| crystal | symmetry | case | functional | remark | result | expt. |
|---|---|---|---|---|---|---|
| Zr2InC MAX phase | P63/mmc | (11-20) surface, 6.7 Å film | r²SCAN+rVV10 | - | electronic density of states near the Fermi level (within about 0.2 eV) 0.706 states/eV per atom | - |
| anatase TiO2 | I41/amd | (110) surface, 5.3 Å film | GGA-PBEsol | - | ionization potential (IP) 7.27 eV | TiO2 (anatase, I41/amd): ionisation energy = 7.3 eV (valence band maximum relative to vacuum) |
| trigonal HgZnSe2 (11-20) surface | P3m1, trigonal | film thickness 8.5 Å | LDA | doubtful: it includes the strain energy of another functional's geometry | surface energy σ 0.29 J/m2 | - |
| monoclinic PtCu (100) surface | C2/m, monoclinic | film thickness 14.6 Å | GGA-PBEsol | - | WF 4.88 eV | - |
| orthorhombic HfTiSi2 | Pmn21, orthorhombic | Al substituting for Si (next to 3 Hf, 2 Si and 4 Ti), 1 in every 16 substituted | r²SCAN | - | lattice parameter a 3.712 angstrom; b 6.690 angstrom; c-axis lattice parameter 5.142 angstrom; mean distance between the dopant and its 9 nearest neighbours 2.674 angstrom; volume change per atom 0.763 % | - |
| hexagonal TiReSi | P-62m, hexagonal | neutral Re antisite on the Si site (6-fold site), periodic cell with 27 atoms | r²SCAN | - | electronic density of states near the Fermi level (within about 0.4 eV) 0.341 states/eV per atom | - |
| CuCrBr4 | P2/m | sheet, 1 layer | rVV10 | - | energy of cleavage 0.30 J/m2 | - |
| cubic ZrGeSi4N8 | F-43m, cubic | - | GFN1-xTB (tight binding) | - | CBM effective mass 0.42 m₀ | - |